Calculated properties

BaMg2AuGa (space group I4mm, no. 107) by DFT (r2SCAN) => Mg quadrupolar coupling magnitude 4.48 MHz, highest NQR transition frequency for Mg 1.30 MHz, Ga-site Vzz 2.49 ×10²¹ V/m², asymmetry parameter η of the Ga EFG tensor 0.00, Ga quadrupolar coupling magnitude 10.3 MHz, highest NQR transition frequency for Ga 5.15 MHz
C8H13N3O5 (space group P21) by r²SCAN+rVV10 => elastic modulus c46 -0.4 GPa
Ba2Au3InGa4 (space group P-4m2, no. 115) by DFT (r2SCAN) => reflectivity at 450 nm 50 %, reflectivity at 550 nm 61 %, reflectivity at 633 nm 61 %, reflectivity at 650 nm 60 %
Cs2BaCeO4 (space group P2/m, no. 10) by DFT (r2SCAN) => ⟨q_Bader⟩(Cs) 0.80 e, ⟨q_Bader⟩(Ba) 1.51 e, ⟨q_Bader⟩(Ce) 2.27 e, ⟨q_Bader⟩(O) -1.34 e
Na3Sr2PaS6 (space group C2/m) by hybrid DFT (HSE06) => theoretical band gap 3.36 eV
TiCoGe (space group P-62m, no. 189) by DFT (r2SCAN) => n(Ti 3d) per atom summed over filled states 2.9, EF-referenced center of mass of the occupied Ti 3d partial DOS -2.12 eV, n(Co 3d) per atom summed over filled states 7.9, EF-referenced center of mass of the occupied Co 3d partial DOS -2.10 eV, n(Ge 4s) per atom summed over filled states 1.4, EF-referenced center of mass of the occupied Ge 4s partial DOS -9.66 eV
Cm4SiS3 (space group I4/mmm, no. 139) by DFT (r2SCAN) => Si-site Vzz -0.84 ×10²¹ V/m², asymmetry parameter η of the Si EFG tensor 0.27
C2H8BiGeNS4 (space group P2_1, no. 4) by r²SCAN+SOC => hole-band spin splitting 31 meV, conduction-electron spin splitting 110 meV, spin-splitting parameter α of the conduction band 0.56 eV Å